[transition-state theory on r²SCAN+rVV10] Ru(0001), with a quarter layer of O in hcp hollows (2×2), reaction [C6H5N]* + Hf(NMe2)4 → NMe2* + [C6H5N]Hf(NMe2)3 (Hf(NMe2)4 = tetrakis(dimethylamido)hafnium) at a full inhibitor layer of aniline (bound by aniline → C6H6N* + ½ H2; 4.0 per nm²), less one molecule per cell,, 1.76 nm² cell, gas at 10 Pa (remark: not checked against measurements; the top may be a constrained point on the way into the layer; what leaves is a radical; with estimated vibrations): common logarithm of the net per-site reaction rate in s⁻¹ at 150 °C, competition from other reactions ignored = -19.3, common logarithm of the net per-site reaction rate in s⁻¹ at 250 °C, competition from other reactions ignored = -16.6, common logarithm of the net per-site reaction rate in s⁻¹ at 350 °C, competition from other reactions ignored = -14.8
[transition-state theory on optB88-vdW//r²SCAN+rVV10] NH2/NH-terminated amorphous Si3N4 (4.3 NH2/nm², 4.3 NH/nm²), reaction [C8H18O3P]* + Ru(tmm)(CO)3 → [C8H18O3P]Ru(tmm)(CO)2* + CO (Ru(tmm)(CO)3 = tricarbonyl(trimethylenemethane)ruthenium) at a full inhibitor layer of octylphosphonic acid (bound by OctPO3H2 + NH2* → PC8H18O3* + NH3; 4.3 per nm²), less one molecule per cell,, 1.16 nm² cell, gas at 10 Pa (remark: not checked against measurements; a lower path may exist; a structure isn't fully relaxed; energies may be too low, as the slab itself rearranged; from a constrained structure, not a true saddle; its edge-sharing tetrahedra may be unusually reactive; one patch of a glass that a learned potential made; the final products' energy is unknown; the reference layer relaxed to a lower form; the slab has a lower form; with estimated vibrations): common logarithm of the net per-site reaction rate in s⁻¹ at 150 °C, competition from other reactions ignored = -52.2, common logarithm of the net per-site reaction rate in s⁻¹ at 250 °C, competition from other reactions ignored = -42.3, common logarithm of the net per-site reaction rate in s⁻¹ at 350 °C, competition from other reactions ignored = -35.5
[transition-state theory on optB88-vdW//r²SCAN+rVV10] amorphous SiO2 with 4.1 OH/nm², reaction [C8H17O3P]H* + HfCl4 → [C8H17O3P]HfCl3* + HCl at a full inhibitor layer of octylphosphonic acid (bound by OctPO3H2 + OH* → PC8H18O3* + H2O; 4.1 per nm²), 1.45 nm² cell, gas at 10 Pa (remark: not checked against measurements; a chelated product may be lower; a higher saddle may lie on the way; from a constrained structure, not a true saddle; one patch of a glass that a learned potential made; the separated products may be too high; the slab has a lower form; the top may be a constrained point on the way into the layer; with estimated vibrations): common logarithm of the net per-site reaction rate in s⁻¹ at 150 °C, competition from other reactions ignored = -0.7, common logarithm of the net per-site reaction rate in s⁻¹ at 250 °C, competition from other reactions ignored = -0.7, common logarithm of the net per-site reaction rate in s⁻¹ at 350 °C, competition from other reactions ignored = -0.6
[transition-state theory on r²SCAN+rVV10] bare Cu(111) surface, reaction [C8H17O3P]H* + HfCl4 → [C8H17O3P]HfCl3* + HCl at a full inhibitor layer of octylphosphonic acid (bound by OctPO3H2 → PC8H18O3* + ½ H2; 5.4 per nm²), less one molecule per cell,, 1.48 nm² cell, gas at 10 Pa (remark: not checked against measurements; from a constrained structure, not a true saddle; the reference layer relaxed to a lower form; the separated products may be too high; the top may be a constrained point on the way into the layer; with estimated vibrations): common logarithm of the net per-site reaction rate in s⁻¹ at 150 °C, competition from other reactions ignored = -10.4, common logarithm of the net per-site reaction rate in s⁻¹ at 250 °C, competition from other reactions ignored = -8.6, common logarithm of the net per-site reaction rate in s⁻¹ at 350 °C, competition from other reactions ignored = -7.3